Calculations on MgFeO2 in P4/mmm with LAK (remark: doubtful: it includes the strain energy of another functional's geometry) yield an energy relative to the composition-weighted average of FeO and MgO in their Fm-3m forms of 59.95 meV/atom. Calculations on MgFe3O4 in Pm-3m with LAK (remark: doubtful: it includes the strain energy of another functional's geometry) yield an energy relative to the composition-weighted average of FeO and MgO in their Fm-3m forms of 43.56 meV/atom.